{"formula": "ZnAg4Sc5", "sg": "P4/mmm, tetragonal", "case": "(100) facet, terminated by 5 Sc, with Ag4Zn beneath and, on the other side, Ag4Zn-terminated, with 5 Sc beneath", "xc": "r2SCAN", "mean surface energy [J/m²]": 1.48, "mean tensile surface stress averaged over directions [N/m]": 1.3}
{"formula": "Hg5TeSe4", "sg": "P3m1", "case": "(10-11) surface, ending in Te over Hg, Te and Hg and, on the other side, ending in Se over Hg, Se and Hg", "xc": "r²SCAN+rVV10", "mean surface energy [J/m²]": 0.31, "mean tensile surface stress averaged over directions [N/m]": 0.1}
{"formula": "Sn2ZnCdCu4S8", "sg": "P-42m, tetragonal", "case": "(102) facet, S-terminated, with Cu2ZnSnS2 beneath and, on the other side, Cu2CdSnS4-terminated, with S beneath", "xc": "r2SCAN", "mean surface energy [J/m²]": 0.56, "mean tensile surface stress averaged over directions [N/m]": 0.4}
{"formula": "SnAl3Pt4Sr2", "sg": "P-4m2, tetragonal", "case": "(001) facet, terminated by a half-occupied layer of Sr, with Al beneath and, on the other side, terminated by a half-occupied layer of Sr, with Pt beneath", "xc": "r2SCAN", "mean surface energy [J/m²]": 1.23, "mean tensile surface stress averaged over directions [N/m]": 0.5}
{"formula": "L21 AlZrCu2", "case": "(100) facet, terminated by 2 Cu, with ZrAl beneath and, on the other side, ZrAl-terminated, with 2 Cu beneath", "xc": "r2SCAN", "mean surface energy [J/m²]": 2.00, "mean tensile surface stress averaged over directions [N/m]": 3.0}
{"formula": "Al16Rh7Zr6", "sg": "Fm-3m, cubic", "case": "(100) facet, terminated by 4 Al, with Zr beneath and, on the other side, terminated by 4 Al, with Zr4Rh3 beneath", "xc": "r2SCAN", "mean surface energy [J/m²]": 2.03, "mean tensile surface stress averaged over directions [N/m]": 1.0}
{"formula": "Sb4Se3S3", "sg": "Pmc21", "case": "(001) surface, ending in S over Sb and, on the other side, ending in Se over Sb", "xc": "r²SCAN+rVV10", "mean surface energy [J/m²]": 0.24, "mean tensile surface stress averaged over directions [N/m]": 0.1}
{"formula": "O2PdF5", "sg": "P1, triclinic", "case": "(01-1) facet, F-terminated, with F, F and O2Pd beneath and, on the other side, F-terminated, with F and O2Pd beneath", "xc": "r²SCAN+rVV10", "mean surface energy [J/m²]": 0.23, "mean tensile surface stress averaged over directions [N/m]": 0.2}
{"formula": "Sn3Zr5S", "sg": "P6_3/mcm, hexagonal", "case": "(0001) facet, Zr2S-terminated, with Zr3Sn3 beneath and, on the other side, Zr3Sn3-terminated, with Zr2S beneath", "xc": "r2SCAN", "mean surface energy [J/m²]": 1.56, "mean tensile surface stress averaged over directions [N/m]": 1.1}
{"formula": "ScHf6N8", "sg": "Fm-3m", "case": "(100) surface, ending in Hf4N4 over ScHf2N4 and, on the other side, ending in ScHf2N4 over Hf4N4", "xc": "r2SCAN", "mean surface energy [J/m²]": 1.61, "mean tensile surface stress averaged over directions [N/m]": 3.1}
{"formula": "Eu4As2O", "sg": "I4/mmm", "case": "(101) surface, ending in EuO over Eu and, on the other side, ending in Eu over As", "xc": "r²SCAN+rVV10", "mean surface energy [J/m²]": 0.84, "mean tensile surface stress averaged over directions [N/m]": 0.7}
{"formula": "TiO", "sg": "P-62m", "case": "(11-20) surface, ending in 2 O over O and, on the other side, ending in 3 Ti over O", "xc": "r2SCAN", "mean surface energy [J/m²]": 1.86, "mean tensile surface stress averaged over directions [N/m]": 3.0}
{"formula": "Zn3Rh4Hf", "sg": "P4/mmm, tetragonal", "case": "(101) facet, terminated by 2 Rh, with HfZn beneath and, on the other side, terminated by 2 Zn, with 2 Rh beneath", "xc": "r2SCAN", "mean surface energy [J/m²]": 2.37, "mean tensile surface stress averaged over directions [N/m]": 1.5}
{"formula": "Ni6YSi4", "sg": "P-6m2, hexagonal", "case": "(20-21) facet, NiSi-terminated, with Ni beneath and, on the other side, Si-terminated, with Ni2Si2 beneath", "xc": "r2SCAN", "mean surface energy [J/m²]": 1.71, "mean tensile surface stress averaged over directions [N/m]": 2.0}
{"formula": "CoLi2GeS4", "sg": "Pc, monoclinic", "case": "(011) facet, terminated by a half-occupied layer of Li, with LiS beneath and, on the other side, terminated by a half-occupied layer of Li, with S beneath", "xc": "r2SCAN", "mean surface energy [J/m²]": 0.48, "empty surface states below conduction bottom [eV]": 0.26, "mean tensile surface stress averaged over directions [N/m]": 0.2}
{"formula": "Hf2S3", "sg": "Cc, monoclinic", "case": "(33-1) facet, Hf2S3-terminated, with Hf2S3 beneath", "xc": "r2SCAN", "mean surface energy [J/m²]": 1.10, "mean tensile surface stress averaged over directions [N/m]": -0.2}
{"formula": "GaInCu2Se4", "sg": "I-4, tetragonal", "case": "(101) facet, Se-terminated, with In, Se and Ga beneath and, on the other side, Cu-terminated, with Se beneath", "xc": "r2SCAN", "mean surface energy [J/m²]": 0.45, "mean tensile surface stress averaged over directions [N/m]": 0.0}
{"formula": "Tl3Y5", "sg": "P6_3/mcm, hexagonal", "case": "(0001) facet, terminated by 2 Y, with Y3Tl3 beneath and, on the other side, Y3Tl3-terminated, with 2 Y beneath", "xc": "r2SCAN", "mean surface energy [J/m²]": 0.99, "mean tensile surface stress averaged over directions [N/m]": 0.3}
{"formula": "Ga4CaBaO8", "sg": "Imm2, orthorhombic", "case": "(110) facet, O-terminated, with GaO beneath", "xc": "r2SCAN", "mean surface energy [J/m²]": 1.34, "filled surface states above valence top [eV]": 1.21, "empty surface states below conduction bottom [eV]": 0.24, "mean tensile surface stress averaged over directions [N/m]": 1.4}
{"formula": "MnAsS", "sg": "Pmn21", "case": "(001) surface, ending in As over Mn and, on the other side, ending in S over Mn", "xc": "r2SCAN", "mean surface energy [J/m²]": 0.58, "mean tensile surface stress averaged over directions [N/m]": 1.5}
{"formula": "SnGa2NiO6", "sg": "R3, rhombohedral", "case": "(11-20) facet, O-terminated, with O and O beneath and, on the other side, O-terminated, with O, O and NiGa2Sn beneath", "xc": "r²SCAN+U", "mean surface energy [J/m²]": 1.71, "filled surface states above valence top [eV]": 1.25, "empty surface states below conduction bottom [eV]": 0.18, "mean tensile surface stress averaged over directions [N/m]": 1.3}
{"formula": "Ga2Rh3La", "sg": "P6/mmm, hexagonal", "case": "(10-10) facet, Ga-terminated, with 2 Rh beneath and, on the other side, LaRh-terminated, with Ga beneath", "xc": "r2SCAN", "mean surface energy [J/m²]": 1.67, "mean tensile surface stress averaged over directions [N/m]": 0.9}
{"formula": "Sn2Cd2SbAs3", "sg": "C2, monoclinic", "case": "(111) facet, SbAs3-terminated, with Sn beneath and, on the other side, Cd2Sn-terminated, with Sn beneath", "xc": "r²SCAN+rVV10", "mean surface energy [J/m²]": 0.61, "mean tensile surface stress averaged over directions [N/m]": 0.2}
{"formula": "Ti2CuO5", "sg": "C2/c, monoclinic", "case": "(100) facet, CuO-terminated, with O beneath and, on the other side, O-terminated, with Ti beneath", "xc": "r2SCAN", "mean surface energy [J/m²]": 0.76, "mean tensile surface stress averaged over directions [N/m]": 0.6}
{"formula": "SrCu3Ru4O12", "sg": "Im-3", "case": "(211) surface, ending in O over O", "xc": "r2SCAN", "mean surface energy [J/m²]": 1.53, "mean tensile surface stress averaged over directions [N/m]": 0.7}
{"formula": "SnZr3O8", "sg": "P-43m, cubic", "case": "(111) facet, O-terminated, with 3 O beneath and, on the other side, terminated by 3 O, with O beneath", "xc": "r2SCAN", "mean surface energy [J/m²]": 1.27, "filled surface states above valence top [eV]": 0.77, "empty surface states below conduction bottom [eV]": 1.65, "mean tensile surface stress averaged over directions [N/m]": 5.6}
{"formula": "Mn4Co3", "sg": "R-3", "case": "(11-20) surface, ending in MnCo over Co and, on the other side, ending in MnCo over 2 Mn", "xc": "r2SCAN", "mean surface energy [J/m²]": 2.49, "mean tensile surface stress averaged over directions [N/m]": 0.0}
{"formula": "full-Heusler InMnCu2", "case": "(100) facet, terminated by 2 Cu, with MnIn beneath and, on the other side, MnIn-terminated, with 2 Cu beneath", "xc": "r2SCAN", "mean surface energy [J/m²]": 1.51, "mean tensile surface stress averaged over directions [N/m]": 2.1}
{"formula": "Ag2Te3S", "sg": "Cc, monoclinic", "case": "(001) facet, Te-terminated, with Te and S beneath and, on the other side, Ag-terminated, with AgTe beneath", "xc": "r²SCAN+rVV10", "mean surface energy [J/m²]": 0.46, "mean tensile surface stress averaged over directions [N/m]": 0.5}
{"formula": "ZnAg4Ca5", "sg": "P4/mmm, tetragonal", "case": "(001) facet, Ag-terminated, with Ca, Ag, Ca, Ag, Ca and Zn beneath and, on the other side, Ca-terminated, with Ag, Ca and Zn beneath", "xc": "r2SCAN", "mean surface energy [J/m²]": 0.80, "mean tensile surface stress averaged over directions [N/m]": 0.2}
{"formula": "Mg4YSr3", "sg": "P4/mmm, tetragonal", "case": "(001) facet, Sr-terminated, with Mg beneath and, on the other side, Mg-terminated, with Sr, Mg and Y beneath", "xc": "r2SCAN", "mean surface energy [J/m²]": 0.62, "mean tensile surface stress averaged over directions [N/m]": 0.6}
{"formula": "Ni3Te2Se4", "sg": "C2/m, monoclinic", "case": "(201) facet, terminated by a half-occupied layer of Se, with Te beneath and, on the other side, terminated by a half-occupied layer of Se, with Se beneath", "xc": "r2SCAN", "mean surface energy [J/m²]": 0.38, "mean tensile surface stress averaged over directions [N/m]": 1.6}